First-principles data

orthorhombic In8Bi4SeS3 in C222 by HSE06 (remark: doubtful: the cell and its end members may not have kept one structure) => mixing energy relative to In2BiSe and In2BiS in the I41/amd structure 1.480 meV/atom